Simulation summary

Task: estimate the PBE0-D3(BJ)//ωB97X-D3(BJ) result for gaseous SiMeCl3 (name: trichloro(methyl)silane) (remark: not checked against measurements).
Answer: vertical ionization energy 11.15 eV, adiabatic ionisation energy 10.58 eV and anion vertical detachment energy 2.53 eV

Q: What does PBE0-D3(BJ)//ωB97X-D3(BJ) give for gaseous TaO2Br (name: bromodioxotantalum) (remark: not checked against measurements)?
A: The vertical ionization energy is 10.51 eV, the adiabatic ionisation energy is 10.24 eV, the vertical first electron affinity is 2.64 eV, the electron affinity E(optimized neutral) − E(optimized anion) is 2.76 eV and the anion vertical detachment energy is 3.01 eV.

Task: estimate the B2GP-PLYP-D3(BJ)//ωB97X-D3(BJ) result for gaseous RuS (name: ruthenium monosulfide) (remark: not checked against measurements).
Answer: vertical ionization energy 8.42 eV

Task: estimate the ωB97M-V//ωB97X-D3(BJ) result for gaseous FeI(CO)4 (name: tetracarbonyliodoiron) (remark: not checked against measurements).
Answer: vertical ionization energy 8.06 eV and adiabatic ionisation energy 7.88 eV

Q: What does r2SCAN-D4//ωB97X-D3(BJ) give for gaseous IrCp2 (name: bis(cyclopentadienyl)iridium) (remark: not checked against measurements)?
A: The vertical ionization energy is 4.54 eV, the adiabatic ionisation energy is 4.10 eV, the electron affinity E(optimized neutral) − E(optimized anion) is 0.51 eV and the anion vertical detachment energy is 1.19 eV.

Task: estimate the r2SCAN-D4//ωB97X-D3(BJ) result for gaseous Si(NMe2)2 (name: bis(dimethylamido)silicon) (remark: not checked against measurements).
Answer: vertical ionization energy 7.37 eV and adiabatic ionisation energy 7.23 eV

Q: What does B2GP-PLYP-D3(BJ)//ωB97X-D3(BJ) give for gaseous SiH2ClI (name: chloroiodosilane)?
A: The vertical ionization energy is 9.92 eV and the adiabatic ionisation energy is 9.66 eV.

Task: estimate the PBE0-D3(BJ)//ωB97X-D3(BJ) result for gaseous SnCl2Br2 (name: dibromodichlorotin) (remark: not checked against measurements).
Answer: vertical ionization energy 10.81 eV, adiabatic ionisation energy 10.34 eV, vertical first electron affinity 1.56 eV, electron affinity E(optimized neutral) − E(optimized anion) 2.63 eV and anion vertical detachment energy 3.61 eV

Task: estimate the CCSD(T)//ωB97X-D3(BJ) result for gaseous CrS (name: chromium monosulfide) (remark: not checked against measurements).
Answer: vertical ionization energy 7.62 eV, adiabatic ionisation energy 7.60 eV, vertical first electron affinity 1.72 eV, electron affinity E(optimized neutral) − E(optimized anion) 1.71 eV and anion vertical detachment energy 1.74 eV

Q: What does B2GP-PLYP-D3(BJ)//ωB97X-D3(BJ) give for gaseous TiCl3(NEtMe) (name: trichloro(ethylmethylamido)titanium) (remark: not checked against measurements)?
A: The vertical ionization energy is 9.36 eV, the vertical first electron affinity is 1.29 eV, the electron affinity E(optimized neutral) − E(optimized anion) is 1.85 eV and the anion vertical detachment energy is 2.18 eV.

Q: What does ωB97M-V//ωB97X-D3(BJ) give for gaseous HOCH2CH2OH (name: ethylene glycol)?
A: The vertical ionization energy is 10.51 eV and the adiabatic ionisation energy is 9.51 eV.

Task: estimate the PBE0-D3(BJ)//ωB97X-D3(BJ) result for gaseous Ru(CO)4(PMe3) (name: tetracarbonyl(trimethylphosphine)ruthenium) (remark: not checked against measurements).
Answer: vertical ionization energy 7.67 eV and adiabatic ionisation energy 6.71 eV

Task: estimate the ωB97M-V//ωB97X-D3(BJ) result for gaseous ZnCp2 (name: bis(cyclopentadienyl)zinc) (remark: not checked against measurements).
Answer: vertical ionization energy 7.75 eV, adiabatic ionisation energy 7.46 eV, adiabatic electron affinity (anion optimises to a rearranged structure) 0.43 eV and vertical detachment energy (VDE) of the structurally rearranged anion 1.86 eV

Q: What does ωB97M-V//ωB97X-D3(BJ) give for gaseous AlH3(C2H4) (name: (ethylene)trihydridoaluminium) (remark: not checked against measurements)?
A: The vertical ionization energy is 10.46 eV, the adiabatic ionisation energy to the rearranged cation is 7.65 eV, the electron affinity E(optimized neutral) − E(optimized anion) is 0.71 eV and the anion vertical detachment energy is 2.07 eV.

Task: estimate the r2SCAN-D4//ωB97X-D3(BJ) result for gaseous SiCl3(dmp) (name: trichloro(3-dimethylaminopropyl)silane) (remark: not checked against measurements).
Answer: vertical ionization energy 8.29 eV, adiabatic ionisation energy 7.45 eV, electron affinity E(optimized neutral) − E(optimized anion) 0.51 eV and anion vertical detachment energy 2.23 eV

Q: What does CCSD(T)//ωB97X-D3(BJ) give for gaseous SiF3(NCO) (name: trifluoro(isocyanato)silane) (remark: not checked against measurements)?
A: The vertical ionization energy is 12.51 eV, the adiabatic ionisation energy is 11.91 eV, the electron affinity E(optimized neutral) − E(optimized anion) is 0.26 eV and the anion vertical detachment energy is 2.04 eV.

Task: estimate the ωB97M-V//ωB97X-D3(BJ) result for gaseous Co(OMe)2 (name: dimethoxocobalt) (remark: not checked against measurements).
Answer: vertical ionization energy 8.96 eV, adiabatic ionisation energy 8.69 eV, vertical first electron affinity 0.84 eV, electron affinity E(optimized neutral) − E(optimized anion) 1.22 eV and anion vertical detachment energy 1.64 eV

Q: What does ωB97M-V//ωB97X-D3(BJ) give for gaseous AuBr3 (name: gold tribromide) (remark: not checked against measurements; spin-contaminated)?
A: The vertical ionization energy is 9.97 eV.

Q: What does r2SCAN-D4//ωB97X-D3(BJ) give for gaseous Mo(PhEt) (name: (ethylbenzene)molybdenum) (remark: not checked against measurements)?
A: The vertical ionization energy is 5.65 eV, the adiabatic ionisation energy is 5.64 eV, the vertical first electron affinity is 0.56 eV, the electron affinity E(optimized neutral) − E(optimized anion) is 0.63 eV and the anion vertical detachment energy is 0.59 eV.

Q: What does ωB97M-V//ωB97X-D3(BJ) give for gaseous Ir(CO)2(NO) (name: dicarbonyl(nitrosyl)iridium) (remark: not checked against measurements)?
A: The vertical ionization energy is 8.86 eV, the adiabatic ionisation energy is 8.38 eV, the vertical first electron affinity is 1.92 eV, the electron affinity E(optimized neutral) − E(optimized anion) is 2.13 eV and the anion vertical detachment energy is 2.35 eV.

Q: What does PBE0-D3(BJ)//ωB97X-D3(BJ) give for gaseous ScS (name: scandium monosulfide) (remark: not checked against measurements)?
A: The vertical ionization energy is 6.64 eV, the adiabatic ionisation energy is 6.63 eV, the vertical first electron affinity is 1.41 eV, the electron affinity E(optimized neutral) − E(optimized anion) is 1.46 eV and the anion vertical detachment energy is 1.49 eV.

Task: estimate the ωB97M-V//ωB97X-D3(BJ) result for gaseous TeOF (name: fluorooxotellurium) (remark: not checked against measurements).
Answer: vertical ionization energy 9.55 eV, adiabatic ionisation energy 9.46 eV, vertical first electron affinity 1.78 eV and anion vertical detachment energy 2.09 eV

Task: estimate the PBE0-D3(BJ)//ωB97X-D3(BJ) result for gaseous OsBr3 (name: osmium tribromide) (remark: not checked against measurements).
Answer: vertical ionization energy 8.73 eV, adiabatic ionisation energy 8.37 eV, vertical first electron affinity 2.64 eV, electron affinity E(optimized neutral) − E(optimized anion) 2.99 eV and anion vertical detachment energy 3.51 eV

Task: estimate the B2GP-PLYP-D3(BJ)//ωB97X-D3(BJ) result for gaseous GeMe3(OH) (name: hydroxytrimethylgermane) (remark: not checked against measurements).
Answer: vertical ionization energy 10.06 eV and adiabatic ionisation energy 9.13 eV